crystal; functional; spin-splitting energy E(S = 1) − E(S = 0) [kJ/mol]
gaseous MoOCp(CO)(NO); r²SCAN-D4//ωB97X-D3(BJ); 27.6
gaseous Co(SiCl3)(CO)3; PBE0-D3(BJ)//ωB97X-D3(BJ); 21.2